[r²SCAN] hexagonal SrBe3O4 [P6322, hexagonal]: D_calc = 3.64 g/cc, formation energy with respect to competing phases = -10 meV per atom, cohesive energy (E_coh) = 6.04 eV/atom
[r²SCAN+U] cubic Ni(NO3)2 [Pa-3, cubic]: D_calc = 2.98 g/cc, formation energy with respect to competing phases = -135 meV per atom
[r²SCAN] tetragonal Sc2FeCo5Si2 [P4/mbm, tetragonal]: D_calc = 6.32 g/cc, formation energy with respect to competing phases = 111 meV per atom, cohesive energy (E_coh) = 4.97 eV/atom, DOS at the Fermi level = 0.29 per eV per atom
[r²SCAN] Mn3Fe2Ge3 [P63/mcm]: D_calc = 7.51 g/cc, formation energy with respect to competing phases = 15 meV per atom, cohesive energy (E_coh) = 3.98 eV/atom, DOS at the Fermi level = 0.44 per eV per atom
[r²SCAN] tetragonal Pm5Si3 [I4/mcm, tetragonal]: D_calc = 6.45 g/cc, formation energy with respect to competing phases = 2 meV per atom, DOS at the Fermi level = 0.84 per eV per atom
[r²SCAN+rVV10] orthorhombic LaCu3 [Pmma, orthorhombic]: D_calc = 7.87 g/cc, formation energy with respect to competing phases = 14 meV per atom, cohesive energy (E_coh) = 4.29 eV/atom, DOS at the Fermi level = 0.52 per eV per atom
[r²SCAN+rVV10] triclinic Cs2Hf8NiBe7HgTe8 [P1, triclinic]: D_calc = 8.03 g/cc, formation energy with respect to competing phases = 14 meV per atom, cohesive energy (E_coh) = 4.70 eV/atom, DOS at the Fermi level = 0.23 per eV per atom
[r²SCAN] half-Heusler TiCoSb [F-43m]: D_calc = 7.57 g/cc, formation energy with respect to competing phases = -280 meV per atom, cohesive energy (E_coh) = 4.64 eV/atom